DFT results

When a 6-layer stack of BN in Ab Ca Ab Bc Ab Bc stacking (stacking notation starts at the bottom, capitals mark anions) is calculated with r²SCAN+rVV10 (remark: not checked against measurements), the interlayer binding energy per unit area per interface is 21.72 meV/Å^2.
We ran rev-vdW-DF2 on a 5-layer WSe2 film in the AbA/BcB/CaC/AbA/BcB configuration (stacking notation starts at the bottom, capitals mark anions) (remark: not checked against measurements; sensitive to the choice of valence shells) and found that its interlayer binding energy per unit area per interface is 22.48 meV/Å^2.